Computed values

| Crystal | System | Functional | Remark | Out-of-plane electric field in the film (negative if it opposes the polarization) [MV/cm] |
|---|---|---|---|---|
| a shorted capacitor of tetragonal (P4mm) PbZr0.5Ti0.5O3 (001) between Rh(001) electrodes | 17 cation planes thick, ending in (Zr,Ti)O2, ordered alloy, fcc Rh strained to fit the film, abrupt single-domain model | r2SCAN+rVV10 | not checked against measurements; the electrode is strained by up to 6.0% | -2.9 |
| wurtzite Al0.67Sc0.33N (0001) film on a Pt(111) bottom contact and under a Pd(111) top contact, electrodes shorted | 8 cation planes thick, ordered alloy with zigzag chains of the rarer cation, fcc Pt and fcc Pd strained to fit the film, abrupt single-domain model, polarized toward the top interface | RPBE on r2SCAN+rVV10 geometries | not checked against measurements | 0.0 |
| (001)-oriented tetragonal P4mm BaTiO3 sandwiched between a SrO-terminated SrRuO3(001) bottom electrode and a SrO-terminated SrVO3(001) top electrode, electrodes shorted | 17 cation planes thick, ending in TiO2, cubic perovskite SrRuO3 and cubic perovskite SrVO3 strained to fit the film, abrupt single-domain model, polarized away from the top interface | r2SCAN+rVV10 | not checked against measurements; sensitive to spin; a band edge is near the Fermi level in r2SCAN+rVV10, so carriers may spill into the film | -1.1 |
| ferroelectric orthorhombic (Pca2_1) Hf0.5Zr0.5O2(111) sandwiched between short-circuited Pt(111) electrodes | 6 cation planes thick, ordered alloy, fcc Pt strained to fit the film, abrupt single-domain model, polarization counted from cubic fluorite, with W in place of all the outermost cations and 1 O added for each outermost cation at its top interface, polarized away from the top interface | TASK on r2SCAN+rVV10 geometries | not checked against measurements; an electrode reconstructed; sensitive to spin; the film became distorted at an interface | 1.1 |
| short-circuited W(110)/Hf0.5Zr0.5O2(001)/W(110) capacitor with a polar Pca2_1 film | 8 cation planes thick, ordered alloy, bcc W strained to fit the film, abrupt single-domain model, polarization counted from cubic fluorite, with Mg in place of all the outermost cations and 1 O removed for each outermost cation at its top interface, polarized away from the top interface | PBEsol on r2SCAN+rVV10 geometries | not checked against measurements; the film became distorted at an interface | -4.2 |
| wurtzite Al0.67Sc0.33N(0001) capacitor with short-circuited Pt(111) electrodes | 8 cation planes thick, ordered alloy (minority cations in zigzag chains), epitaxially strained fcc Pt, ideally abrupt interfaces, single polar domain, Hf replacing 100% of the film's outermost cations at the top interface, P down, away from the top interface | TASK on r2SCAN+rVV10 geometries | not checked against measurements | -3.7 |
| short-circuited Ru(0001)/HfO2(111)/Ru(0001) capacitor with a polar Pca2_1 film | 6 cation planes thick, hcp Ru strained to fit the film, abrupt single-domain model, polarization counted from cubic fluorite, with 1/2 H added for each outermost cation at its top interface, polarized away from the top interface | r2SCAN+rVV10 | not checked against measurements | 0.5 |
| ferroelectric orthorhombic (Pca2_1) Hf0.5Zr0.5O2(001) sandwiched between short-circuited Rh(001) electrodes | thickness = 8 cation planes, ordered alloy configuration, misfit strain applied to the fcc Rh electrodes, abrupt interfaces and a single domain assumed, polarization w.r.t. nonpolar cubic fluorite | TASK on r2SCAN+rVV10 geometries | not checked against measurements; the electrode is strained by up to 6.2%; an electrode reconstructed | 4.1 |
| short-circuited ZrN(111)/Al0.75Y0.25N(0001)/ZrN(111) capacitor with a wurtzite film and Zr-terminated electrodes | 8 cation planes in the film, cation-ordered with zigzag chains of the minority species, lattice mismatch taken up by straining the rock-salt ZrN, sharp-interface monodomain model | r2SCAN+rVV10 | not checked against measurements; carriers spilled into the film in r2SCAN+rVV10, so barriers and fields reflect a pinned band edge, not the interface | 9.9 |
| short-circuited TiN(111)/Al0.67Sc0.33N(0001)/TiN(111) capacitor with a wurtzite film and Ti-terminated electrodes | 8 cation planes thick, ordered alloy with zigzag chains of the rarer cation, rock-salt TiN strained to fit the film, abrupt single-domain model, with 1/3 N removed and 1/3 O added for each outermost cation at its top interface, polarized toward the top interface | LDA on r2SCAN+rVV10 geometries | not checked against measurements; the electrode is strained by up to 5.6% | 0.9 |
| ferroelectric orthorhombic (Pca2_1) Hf0.5Zr0.5O2(111) sandwiched between short-circuited Ir(111) electrodes | 6 cation planes thick, ordered alloy, fcc Ir strained to fit the film, abrupt single-domain model, polarization counted from cubic fluorite, with 1/2 O added for each outermost cation at its top interface, polarized away from the top interface | TASK on r2SCAN+rVV10 geometries | not checked against measurements | -4.8 |
| a shorted capacitor of wurtzite Al0.67Sc0.33N (0001) between Mo(110) electrodes | 8 cation planes thick, ordered alloy with zigzag chains of the rarer cation, bcc Mo strained to fit the film, single domain, with 1/3 F added for each outermost cation at its top interface, polarized away from the top interface | LDA on r2SCAN+rVV10 geometries | not checked against measurements; an interface reacted | 1.5 |
| wurtzite Zn0.67Mg0.33O(0001) sandwiched between short-circuited Zr(0001) electrodes | 8 cation layers thick, ordered alloy with zigzag minority-cation chains, hcp Zr strained to match the film, single domain | PBEsol on r2SCAN+rVV10 geometries | not checked against measurements; an interface reacted; carriers spilled into the film in r2SCAN+rVV10, so barriers and fields reflect a pinned band edge, not the interface | 3.9 |
| short-circuited Ru(0001)/Hf0.5Zr0.5O2(111)/Ru(0001) capacitor with a polar Pca2_1 film | 6 cation planes thick, ordered alloy, hcp Ru strained to the oxide's in-plane lattice, abrupt single-domain model, P relative to fluorite (cubic), top Ru electrode with its interface plane replaced by W, P toward the top interface | TASK on r2SCAN+rVV10 geometries | not checked against measurements; the film became distorted at an interface | -4.0 |
| short-circuited Mo(110)/Hf0.5Zr0.5O2(001)/Mo(110) capacitor with a polar Pca2_1 film | t = 8 cation layers, ordered alloy, ε_xx = ε_yy = -1%, bcc Mo strained to film, monodomain, abrupt interfaces, P = 0 for cubic fluorite | RPBE on r2SCAN+rVV10 geometries | not checked against measurements | 1.0 |
| wurtzite Al0.86B0.14N(0001) capacitor with short-circuited Pt(111) electrodes | 8 cation layers, ordered zigzag chains of the minority cation, mismatch taken up by straining the fcc Pt, abrupt interfaces, no domain walls | RPBE on r2SCAN+rVV10 geometries | not checked against measurements; an electrode reconstructed | -0.2 |